r2SCAN meta-GGA predicts that an O atom (bonded to 3 Ga at 1.84 to 1.86 Å) in low-density amorphous structure of InGaZnO4 at 5.53 grams per cubic centimetre (quenched sample no. 1, free of defects) (remark: such values missed their lab check; a learned potential made the glass) has a ¹⁷O C_Q of 4.99 MHz and an EFG asymmetry parameter η of 0.22.